Computed values

| formula | space group | functional | remark | highest zone-center phonon frequency [cm⁻¹] |
|---|---|---|---|---|
| B3P2Sb | P-4m2 | PET-MAD-S 1.6 (machine-learned potential) | without LO-TO splitting | 777 |